a single Ti adatom on bare tetragonal W2N(001), of the β-Mo2N type, unreacted with the surface
functional: RPBE
remark: the same calculation in r2SCAN+rVV10 missed its lab check; the surface is metastable, as it has a lower form
atomic binding energy to the surface, referenced to the atom in vacuum (positive if bound): 4.37 eV

a single Co adatom on Si(100)-(2×1), with one NH2 and one H on each dimer, and every NH2 on the same side of the row, including any reaction with the surface
functional: DFT-PBEsol
remark: the same calculation in r2SCAN+rVV10 missed its lab check; an atom lies within the surface; it reacts with the surface, and a lower structure may well be missing
atomic binding energy to the surface, referenced to the atom in vacuum (positive if bound): 5.18 eV

lone Sb ad-atom on W(110), unreacted with the surface
functional: r²SCAN+rVV10
remark: this method missed its lab check
atomic binding energy to the surface, referenced to the atom in vacuum (positive if bound): 4.93 eV

single Ru adatom on β-Si3N4(0001) with 6.0 Si-H and 6.0 NH per nm², including any reaction with the surface
functional: r²SCAN+rVV10
remark: this method missed its lab check; it reacts with the surface, and a lower structure may well be missing
atomic binding energy to the surface, referenced to the atom in vacuum (positive if bound): 2.51 eV

isolated Al atom adsorbed on the clean α-Al2O3(0001) surface, unreacted with the surface
functional: rev-vdW-DF2
remark: the same calculation in r2SCAN+rVV10 missed its lab check
atomic binding energy to the surface, referenced to the atom in vacuum (positive if bound): 2.62 eV

isolated Fe adatom on the clean, Ti-terminated TiN(111) surface, unreacted with the surface
functional: r²SCAN+rVV10
remark: this method missed its lab check; the slab's magnetism may be an artefact
atomic binding energy to the surface, referenced to the atom in vacuum (positive if bound): 3.94 eV

lone Mo ad-atom on Ir(111), unreacted with the surface
functional: r²SCAN+rVV10
remark: this method missed its lab check
atomic binding energy to the surface, referenced to the atom in vacuum (positive if bound): 4.83 eV

single Mo adatom on a free monolayer of MoS2, with one top S in 16 missing, unreacted with the surface
functional: DFT-PBEsol
remark: the same calculation in r2SCAN+rVV10 missed its lab check
atomic binding energy to the surface, referenced to the atom in vacuum (positive if bound): 4.46 eV

single Ir atom adsorbed on clean AlN(10-10), unreacted with the surface
functional: rev-vdW-DF2
remark: the same calculation in r2SCAN+rVV10 missed its lab check
atomic binding energy to the surface, referenced to the atom in vacuum (positive if bound): 4.04 eV

one Al atom adsorbed on the (0001) face of Ru whose fcc hollows are saturated with H, unreacted with the surface
functional: r²SCAN+rVV10
remark: this method missed its lab check
atomic binding energy to the surface, referenced to the atom in vacuum (positive if bound): 3.01 eV

isolated Ni adatom on the clean, W-terminated WC(0001) surface, unreacted with the surface
functional: r²SCAN+rVV10
remark: this method missed its lab check
atomic binding energy to the surface, referenced to the atom in vacuum (positive if bound): 4.55 eV

single Ru adatom on α-cristobalite SiO2(101) with 4.9 Si-CH3 per nm², unreacted with the surface
functional: r²SCAN+rVV10
remark: this method missed its lab check; rests on an intact structure that is metastable against reacting with the surface
atomic binding energy to the surface, referenced to the atom in vacuum (positive if bound): 0.80 eV

isolated Sn adatom on single-layer WSe2, unreacted with the surface
functional: r²SCAN+rVV10
remark: this method missed its lab check
atomic binding energy to the surface, referenced to the atom in vacuum (positive if bound): 0.98 eV

single Ru atom adsorbed on the bare (-111) surface of monoclinic HfO2, unreacted with the surface
functional: DFT-PBEsol
remark: the same calculation in r2SCAN+rVV10 missed its lab check; rests on an intact structure that is metastable against reacting with the surface
atomic binding energy to the surface, referenced to the atom in vacuum (positive if bound): 3.39 eV

single Ta_ad on clean NiSi(010) (standard Pnma setting, b shorter than a and c), including any reaction with the surface
functional: r²SCAN+rVV10
remark: this method missed its lab check; may include a change of the surface itself; it reacts with the surface, and a lower structure may well be missing; the thin slab distorts; the surface is metastable, as it has a lower form
atomic binding energy to the surface, referenced to the atom in vacuum (positive if bound): 7.79 eV

single Mo adatom on Si0.5Ge0.5(100)-(2×1), with one H on each dimer atom, including any reaction with the surface
functional: HSE06+D3(BJ)//r²SCAN+rVV10
remark: the same calculation in r2SCAN+rVV10 missed its lab check; an atom lies within the surface; it reacts with the surface, and a lower structure may well be missing
atomic binding energy to the surface, referenced to the atom in vacuum (positive if bound): 2.32 eV